orthorhombic MgRh2P [Pnma, No. 62] | r2SCAN, quasi-harmonic to first order | r2SCAN-calculated average linear thermal expansivity at room temperature 11.5 ×10⁻⁶ K⁻¹ | linear thermal expansivity α averaged from 300 K to 1000 K using the r2SCAN meta-GGA 12.4 ×10⁻⁶ K⁻¹ | Grüneisen γ (300 K, r²SCAN) 2.02 | r2SCAN thermal pressure coefficient at room temperature 5.30 MPa/K
orthorhombic Sc2Si [Pnma, No. 62] | r2SCAN, quasi-harmonic to first order | r2SCAN-calculated average linear thermal expansivity at room temperature 10.0 ×10⁻⁶ K⁻¹ | linear thermal expansivity α averaged from 300 K to 1000 K using the r2SCAN meta-GGA 10.7 ×10⁻⁶ K⁻¹ | Grüneisen γ (300 K, r²SCAN) 1.32 | r2SCAN thermal pressure coefficient at room temperature 2.49 MPa/K
rhombohedral ScAlB3 [R-3m, No. 166] | r2SCAN, quasi-harmonic to first order | r2SCAN-calculated average linear thermal expansivity at room temperature 7.7 ×10⁻⁶ K⁻¹ | linear thermal expansivity α averaged from 300 K to 1000 K using the r2SCAN meta-GGA 9.8 ×10⁻⁶ K⁻¹ | Grüneisen γ (300 K, r²SCAN) 1.43 | r2SCAN thermal pressure coefficient at room temperature 3.84 MPa/K
NaCl-type YC | r2SCAN, quasi-harmonic to first order | r2SCAN-calculated average linear thermal expansivity at room temperature 7.9 ×10⁻⁶ K⁻¹ | linear thermal expansivity α averaged from 300 K to 1000 K using the r2SCAN meta-GGA 8.76 ×10⁻⁶ K⁻¹ | Grüneisen γ (300 K, r²SCAN) 1.32 | r2SCAN thermal pressure coefficient at room temperature 2.99 MPa/K